low-density amorphous structure of InGaZnO4 at 5.24 grams per cubic centimetre, Zn atom (bonded to 3 O; to 4 O without the defect; 3.83 Å from the defect) at an O vacancy (charge 0; the missing O was bonded to 1 In and 2 Zn; nearest metals Zn at 1.6 Å, In at 1.8 Å, Zn at 2.1 Å, Zn at 3.8 Å and In at 4.0 Å) | HSE06 on r²SCAN geometries (remark: such values missed their lab check; a learned potential made the glass) | ⁶⁷Zn quadrupole coupling constant (C_Q) 55.2 MHz